DFT (r2SCAN) predicts that N on the shared Ge/Si sublattice at the interface of PtSi(110) with Si0.5Ge0.5(111) (2D concentration of 1.25×10¹⁴ atoms per cm²) (remark: another sort of site lies lower; an idealized interface; this method failed its lab check) has an E_rel (Si site, PtSi atomic layer 2, main interface site = 0) of 0.36 eV, an E(interstitial at interface) − E(main interface site) of -0.97 eV, an energy change on moving the impurity from the main interface site to the Pt site in the bulk of PtSi of 0.52 eV and an energy change on moving the impurity from the main interface site to the Si site in the bulk of PtSi of 3.68 eV.
r2SCAN+rVV10 gives CaCd2Sb2(0001) (P-3m1) covered by LaOBr(001) (P4/nmm) an interface separation energy of 0.29 J m⁻², a minimum distance across the interface d_min of 3.08 Å and a dipole-induced potential shift at the interface of -0.48 eV.
r2SCAN+rVV10 predicts that YMg(110) (Pm-3m) covered by Hf3AlN(010) (Cmcm) has an interface separation energy of 2.75 J m⁻², a minimum distance across the interface d_min of 2.94 Å and a contact potential difference of 0.62 eV.
r2SCAN+rVV10 with HSE06 band edges predicts that Pm-3m LaZn(100) on I-4 ZnGa2Te4(100) (remark: this method failed a lab check: a barrier's change between two metals on one substrate) has an electron injection barrier of 0.67 eV and a hole injection barrier of 0.87 eV.